Computed values

* gas-phase dissociative ionization e⁻ + FeCpH(CO) → FeCp(CO) + H⁺ + 2 e⁻: B2GP-PLYP-D3(BJ)//ωB97X-D3(BJ) (remark: not checked against measurements; spin-contaminated) thermochemical threshold at 0 K 16.19 eV
* amorphous In-Ga-Zn oxide (In:Ga:Zn = 1:3:6), O atom (bonded to 1 In, 1 Ga and 1 Zn at 1.85 to 2.09 Å), defect-free, quenched sample 1: r2SCAN (remark: such values missed their lab check; a learned potential made the glass) ¹⁷O quadrupolar coupling constant C_Q 4.17 MHz, quadrupolar asymmetry parameter ηQ 0.71
* a-InGaZnO₄, Zn atom (bonded to 4 O; to 5 O without the defect; 3.55 Å from the defect) at an O vacancy (charge +2; the missing O was bonded to 1 In, 1 Ga and 1 Zn; nearest metals In at 1.7 Å, Zn at 2.1 Å, Zn at 3.0 Å, Ga at 3.1 Å and Ga at 3.4 Å): HSE06 on r²SCAN geometries (remark: such values missed their lab check; a learned potential made the glass; includes a lasting rearrangement of the glass) zinc-67 quadrupolar coupling C_Q -25.5 MHz
* gas-phase reaction AlMeCl2(C2H4) → AlMeCl2 + C2H4: a collision-limit estimate on ωB97M(2)//PBE0-D3(BJ) (remark: not checked against measurements; at the collision or kT/h limit) maximum possible log10 k∞ at 300 °C, k∞ in s⁻¹ 13.1
* ZB Al₀.₆₇Sc₀.₃₃N containing 16.7% gadolinium (cation basis), fully relaxed, single Al₂₄Sc₁₆Gd₈N₄₈ SQS: HSE06 on r²SCAN+rVV10 geometries (remark: not checked against measurements; 4f levels left out) valence band offset relative to the wurtzite phase (anion-aligned) -0.07 eV, CBM relative to wurtzite CBM (aligned at the anions) -0.43 eV
* gaseous SbCl2(OSiMe3): PBE0-D3(BJ) r(Sb-Cl) between the central atom and the ligand 2.358 angstrom, r(Sb-O) between the central atom and the ligand 1.906 angstrom, intrinsic atomic orbital (IAO) charge of the central Sb atom 1.23 e, atoms-in-molecules (AIM) charge of the central Sb atom 1.75 e
* Rh [Fm-3m], Al-O pair (Al on Rh's site and interstitial O), 108-site supercell, 1.76 Å apart, sharing no host neighbours, O beside 3 Rh: r2SCAN (remark: not checked against measurements; the interaction reaches far, so further shells and periodic images may matter) Eb (positive if bound) 0.856 eV
* SiH₂I₂ on bare, buckled-dimer Si₀.₅Ge₀.₅(100) with p(2×2) periodicity, molecular adsorbate, areal density 0.82 nm⁻²: ωB97M-V//r²SCAN+rVV10 (remark: the same calculation in r2SCAN+rVV10 missed its lab check; one random arrangement of the alloy; at best metastable, as a reacted form is lower in r2SCAN+rVV10) adsorption energy (negative if bound) -0.92 eV
* gas-phase dissociative ionization e⁻ + GeMe3(OH) → GeMe3 + OH⁺ + 2 e⁻: PBE0-D3(BJ)//ωB97X-D3(BJ) (remark: not checked against measurements) thermochemical threshold at 0 K 17.36 eV
* GaF₃ (01-12) with one GaF₃ unit added, reaction Ga* + 3 F* + CH4(g) → GaF2(CH3)(g) + HF(g) at the added Ga atom (originally bonded to 6 F), 2.01 nm² surface cell: ωB97M-V//r²SCAN+rVV10 (remark: r2SCAN+rVV10 missed its lab check on which materials etch) overall energy of reaction per atom etched 3.28 eV
* bare rutile SnO2(110), reaction Sn* + SiCl4(g) → [1 Si in Sn's place]* + SnCl4(g) at a top Sn atom (originally bonded to 5 O), 1.29 nm² cell: r²SCAN+rVV10 (remark: not checked against measurements; sensitive to the slab's thickness) reaction energy of the conversion -0.42 eV
* indium zinc oxide (amorphous, 1 In per 1 Zn), O atom (bonded to 3 In and 1 Zn at 1.97 to 2.30 Å), quenched structure 4, no defects: LAK on r²SCAN geometries (remark: such values missed their lab check; a learned potential made the glass; the sign means little, as η is near 1) ¹⁷O quadrupolar coupling constant C_Q -1.72 MHz
* InP [F-43m], relaxed [100] tensile loading at a fixed hydrostatic pressure of 4 GPa, with the pressurized crystal as the stress and strain reference: r2SCAN strain enthalpy at 1% tensile strain 0.5 meV per atom, strain enthalpy at 2.5% tensile strain 2.9 meV per atom, strain enthalpy at 5% tensile strain 12.0 meV per atom, strain enthalpy at 7.5% tensile strain 27.7 meV per atom, strain enthalpy at 10% tensile strain 50.4 meV per atom, strain enthalpy at 12.5% tensile strain 80.3 meV per atom
* a-InGaZnO (In:Ga:Zn = 5:1:6) with one O atom replaced by F, averaged over sites, EF = CBM, ½F₂ and ½O₂ references: r2SCAN (remark: a learned potential made the glass; not checked against measurements; some sites trap no further electrons; some of its traps are shallow in r2SCAN, and may ionise in a larger cell) E_form, charge state -1 0.67 eV
* HfO2/SiO2 on Si(001) (model 2), mean line of the regular O atoms inside the amorphous SiO2 on the channel's lower face in a stack: HSE06 ΔSCF (remark: one small model of the interface; includes this model's interface dipole) depth of the O 1s core level below the Si valence band maximum, calibrated using one measured XPS peak 531.84 eV
* Ge-substituted GaAs (F-43m, As-site dopant fraction 6.25%, dopant concentration 1.4×10²¹ cm⁻³), neutral dopants arranged periodically, fixed undoped r2SCAN cell, without spin-orbit interaction: r2SCAN (remark: not checked against measurements) number of free holes per dopant atom 1
* N vacancy near the interface of Si₃N₄ on polar Al₀.₂₅Ga₀.₇₅N surfaces, 3.3 Å deep in Al₀.₂₅Ga₀.₇₅N from interface 2, the N-polar (000-1) face of Al₀.₂₅Ga₀.₇₅N in contact with Si₃N₄, coordinated by 1 Al and 3 Ga: HSE06 (remark: one site in one model; a metastable level; this method missed its lab check) vertical trap level above EV of Al₀.₂₅Ga₀.₇₅N, charge state +1 → 0 4.06 eV, lattice relaxation energy following the vertical +1 → 0 transition 0.81 eV, vertical trap level above EV of Al₀.₂₅Ga₀.₇₅N, charge state 0 → +1 2.36 eV, lattice relaxation energy following the vertical 0 → +1 transition 0.89 eV, ΔQ (+1/0) 2.9 amu^½ Å
* gaseous Al(CH3)2Br: ωB97X-D3(BJ) dipole moment 2.30 D
* rutile TiO₂ supercell (8 formula units) with 1 Al substituting for Ti and 1 F for O, single-domain (110) thin film coherent with SnO₂, at 0 K and constant strain, energetically preferred among sampled configurations, P1 structure, axes a ≤ b of the rutile parent cell: PBEsol (remark: the same calculation in r2SCAN+rVV10 missed its lab check; the cell is polar, so this may be a frozen ferroelectric's response; undoped rutile TiO2 comes out much too soft) average total (electronic + ionic) dielectric constant 49.7, static dielectric constant εs normal to the film plane 38.7, static dielectric constant ε0 in the a direction 57.2, b-axis static k value 52.7, εc(0) 39.1
* Co/Si-terminated CoSi(100) with one Si atom 4.4 Å below the surface replaced by S: rev-vdW-DF2 vertical position of S above the clean surface's outermost atoms -4.39 angstrom, S off-centering distance 0.06 angstrom, distance between S and the closest Co atom 2.23 angstrom, Bader net atomic charge Q(S) -0.58 e, largest shift in a host atom's position 0.09 angstrom
* clean silver (111) surface, ordered monolayer of the phosphonic acid C12H27O3P (R-PO(OH)2 → RPO3H* + ½ H2, R = dodecyl), surface density 3.47 molecules per nm², 1 in each cell: rev-vdW-DF2 (remark: this kind of calculation missed its lab check) z_max(molecules) − z_max(uncoated surface), excluding H atoms 12.4 angstrom
* heavily tin-doped 4H-SiC (P6_3mc) with 1.56% carbon-site substitution (7.6×10²⁰ cm⁻³), r2SCAN cell dimensions of the dopant-free crystal, periodic neutral dopants, h site 4-fold coordinated by Si, local point group 3m, spin-orbit effects excluded: TASK on r²SCAN geometries (remark: not checked against measurements; another form is close in energy, and other methods may prefer it) energy shift on doping of the lowest component of the split conduction band minimum -0.223 eV, spectral weight of the lowest CBM-derived level 29 %, dopant-induced shift of the second-lowest CBM sublevel 0.034 eV, unfolding weight of the second CBM sublevel in order of increasing energy 65 %
* germanium dangling bond back-bonded to three germanium atoms near the interface of GeO₂ with Ge(001), 0.9 Å into the Ge from interface 1, total charge 0, reaction: Ge-H + H2O → Ge-OH + H2: r²SCAN+rVV10 + transition-state theory with a kT/h prefactor (remark: one path at one site in one model; the products have a lower arrangement; not checked against measurements) log10(k_rev/s⁻¹) with zero-point energy correction at 125 °C 4.4, log10(k_rev/s⁻¹) with zero-point energy correction at 400 °C 8.1
* methylated amorphous SiO2 (a model of SiOCH), with 2.8 Si-CH3 and 1.4 OH per nm², reaction O-H* + TiBr4 → O-TiBr3* + HBr, 1.45 nm² cell, gas at 10 Pa: transition-state theory on rev-vdW-DF2//r²SCAN+rVV10 (remark: this method missed its lab check on sticking probabilities; one patch of a glass that a learned potential made; the slab may have a lower form) base-10 logarithm of the per-site net rate in s⁻¹ at 150 °C, assuming no competing reactions -0.4, base-10 logarithm of the per-site net rate in s⁻¹ at 250 °C, assuming no competing reactions -0.5, base-10 logarithm of the per-site net rate in s⁻¹ at 350 °C, assuming no competing reactions -0.5, base-10 logarithm of the per-site net rate in s⁻¹ at 450 °C, assuming no competing reactions -0.5